When Ga2N (space group P6_3mc) is calculated with r2SCAN+SOC, the average DOS within approximately ±0.2 eV of the Fermi level is 0.139 states/eV per atom. When CdNiC2O6 (space group R-3) (+1% biaxial strain in the (0001) plane) is calculated with PBEsol (remark: without LO-TO splitting), the highest optical phonon frequency at Γ is 1393 cm-1.